DFT results

Compound; Space group; Case; Functional; Remark; Result
YPb2SbO6; C2/m; -; GW (G₀W₀@HSE06); -; "calculated largest energy gap near the Fermi level 3.546 eV; calculated energy gap between occupied and unoccupied states 3.546 eV"
V2NiSi2; C2/m; (001) face, d_slab = 7.6 Å; PBEsol; -; work function Φ 4.36 eV
Nb6VPd; I4/mmm; -; r2SCAN+SOC; -; average DOS within approximately ±0.4 eV of the Fermi level 0.996 states/eV per atom
La14AlSn; P4/mmm; -; PBEsol; -; average DOS within approximately ±0.4 eV of the Fermi level 1.295 states/eV per atom
Ag2CdSnSTe3; Cm; -; r2SCAN; -; "length of lattice vector a 8.781 angstrom; b 8.976 angstrom; lattice parameter c 7.685 angstrom"
Ta6NbCo6; R-3m; (10-11) surface, 12.6 Å film; HSE06; -; work function Φ 4.24 eV
ScGa3Al3N7; Cm; -; LDA; doubtful: it includes the strain energy of another functional's geometry; formation energy from the elements -1.52 eV/atom
Cd2SeTe; P3m1; -; r2SCAN; -; "length of lattice vector a 4.486 angstrom; lattice parameter c 7.341 angstrom"
AuBiO2; P21/m; (110) face, d_slab = 9.2 Å; HISS; doubtful: it includes the strain energy of another functional's geometry; surface energy 0.86 J/m2
CdHg3ZnTe5; R3m; (11-20) face, d_slab = 6.8 Å; r2SCAN+D3(BJ); doubtful: it includes the strain energy of another functional's geometry; surface energy 0.31 J/m2
MgHf2Pd9; P4/mmm; -; r2SCAN; -; "length of lattice vector a 3.975 angstrom; lattice parameter c 11.86 angstrom"
LaNiGeN; P4/nmm; (100) surface, 7.6 Å film; LDA; doubtful: it includes the strain energy of another functional's geometry; surface energy 1.47 J/m2
SnGe4; I41/a; (110) face, H-capped slab of thickness 9.8 Å; LDA; -; ionization potential (IP) 4.44 eV
RhSi2; Cmce; -; PBEsol; doubtful; average DOS within approximately ±0.4 eV of the Fermi level 0.326 states/eV per atom
YGaN2; P3m1; -; PET-OMAD-S (machine-learned potential); -; "Voigt–Reuss–Hill shear modulus 35.74 GPa; VRH-averaged elastic modulus E 98.28 GPa; C11 183.7 GPa; C12 101.4 GPa; C13 107.1 GPa; C33 179.9 GPa"
YTi2S4I; P4/mmm; -; PET-OMAD-S (machine-learned potential); -; cell volume per atom 24.7 Å3/atom